{"compound": "SrSc2O4", "space_group": "Cmcm", "method": "r2SCAN", "electronic permittivity": 4.20, "lowest optical vibration at Γ [cm⁻¹]": 97, "highest vibration at Γ, with the longitudinal shift [cm⁻¹]": 704}
{"compound": "Dy14Pb3S24", "space_group": "C2", "method": "HSE06", "electronic permittivity": 7.61, "lowest optical vibration at Γ [cm⁻¹]": 36, "highest vibration at Γ, with the longitudinal shift [cm⁻¹]": 327}
{"compound": "dolomite-type SrSnB2O6", "method": "r2SCANh", "electronic permittivity": 2.93, "lowest optical vibration at Γ [cm⁻¹]": 122, "highest vibration at Γ, with the longitudinal shift [cm⁻¹]": 1412}
{"compound": "NbO5P", "space_group": "Cc", "method": "r2SCAN", "electronic permittivity": 3.68, "lowest optical vibration at Γ [cm⁻¹]": 90, "highest vibration at Γ, with the longitudinal shift [cm⁻¹]": 1229, "mean frequency of the polar vibrations [cm⁻¹]": 300}
{"compound": "Al4SrNa2Si4O16", "space_group": "Iba2", "method": "r2SCAN", "electronic permittivity": 2.46, "lowest optical vibration [cm⁻¹]": 35, "highest vibration at Γ, with the longitudinal shift [cm⁻¹]": 1155, "polar coupling factor 1/ε∞ − 1/ε0": 0.2479}
{"compound": "Nb2Sr2O7", "space_group": "C2/m", "method": "r2SCAN", "electronic permittivity": 3.22, "lowest optical vibration at Γ [cm⁻¹]": 87, "highest vibration at Γ, with the longitudinal shift [cm⁻¹]": 898}
{"compound": "ScAgSe2", "space_group": "P-3m1", "method": "r2SCANh", "electronic permittivity": 9.05, "lowest optical vibration at Γ [cm⁻¹]": 48, "highest vibration at Γ, with the longitudinal shift [cm⁻¹]": 305}
{"compound": "K2SrTi10O22", "space_group": "Cm", "method": "r2SCANh", "electronic permittivity": 4.57, "lowest optical vibration at Γ [cm⁻¹]": 57, "highest vibration at Γ, with the longitudinal shift [cm⁻¹]": 991}